Simulation summary

SrLaAsTe (space group R3m, #160) by r2SCAN+rVV10 shifted to the HSE06 gap -> real part of the refractive index at 589 nm with the electric field perpendicular to c 3.57, refractive index for 589 nm light polarised parallel to the c-axis 3.55
Ba2YbCu3O7 (space group Pmmm) by r²SCAN -> Ba-5d N(EF) per eV per Ba atom 0.014, Yb-5d N(EF) per eV per Yb atom 0.009, Yb-4f N(EF) per eV per Yb atom 0.13, Cu-3d N(EF) per eV per Cu atom 0.31, O-2p N(EF) per eV per O atom 0.19